Crystal, Symmetry, Functional, Remark, Result
ZnAl4As4S, R3m, GAM, -, electron band mass 0.14 m_0
BaZn2GeAl, I4mm, SevenNet-0 (machine-learned potential), doubtful: it relaxed to a cell whose proportions differ from the given one's by over 8%, formation energy -0.35 eV per atom
ScNbP2, R-3m, r²SCAN, -, density 4.814 g/cm³; mean nearest-neighbour distance 2.570 angstrom; cell length a 3.627 angstrom; lattice parameter c 18.15 angstrom; avg. NN distance at the Nb site (6 neighbors) 2.556 angstrom
TaNb2W2Ti, Cmmm, r²SCAN, -, atomic volume 17.1 Å³ per atom
MgLa2TlN, P4/mmm, HSE, -, calculated band gap 0.00 eV
HfZrSnS6, Cm, SevenNet-l3i5+D3(BJ) (machine-learned potential), -, bulk modulus K 42 GPa
PtAl3, P6_3/mmc, MS-B86bl, -, electronic DOS in a window of about ±0.2 eV centered on the Fermi energy 0.439 states/eV per atom
LaCu2GeSi, I4mm, HSE, -, calculated band gap 0.00 eV
InAl2P2As, I-4m2, GGA-PBEsol, -, density 3.709 g/cm³; mean nearest-neighbour distance 2.422 angstrom; cell length a 4.011 angstrom; lattice parameter c 17.01 angstrom; avg. NN distance at the As site (4 neighbors) 2.456 angstrom
NaLi3Sn2O6, P1, MS0, -, directional harmonic mean hole mass ⟨1/mh*⟩⁻¹ 2.322 m_0
CuGaO2, I-42d, HSE, doubtful: it includes the strain energy of another functional's geometry, formation energy -1.29 eV per atom
Nb2IrCu, P4/mmm, MS2, -, formation energy -0.21 eV per atom